Calculated properties

r2SCAN+rVV10 run on KZnScCl6 [#163] finished: average K Bader charge = 0.88 e, average Zn Bader charge = 1.24 e, average Sc Bader charge = 2.03 e, average Cl Bader charge = -0.69 e
r²SCAN run on CuAgAu3 [#12] finished: average Cu Bader charge = 0.37 e, average Ag Bader charge = 0.19 e, average Au Bader charge = -0.19 e